Computed values

1. dissociative electron attachment to gas-phase PCl₂(SH) producing PCl₂⁻ and SH: r2SCAN-D4//ωB97X-D3(BJ) (remark: not checked against measurements) thermochemical reaction threshold ΔE(0 K) 1.12 eV
2. gas-phase reaction InMe2(hmds) → InMe2 + hmds, hmds: bis(trimethylsilyl)amido: PBE0-D3(BJ) In-N internuclear distance to the outgoing ligand in the undissociated reactant 2.087 Å, total WMBO to the leaving ligand 0.73, relaxed force constant of the cleaved bond, before cleavage 211 N/m, q_Bader(leaving ligand) in the reactant -0.62 e, vertical electronic dissociation energy (unrelaxed fragments) 361 kJ/mol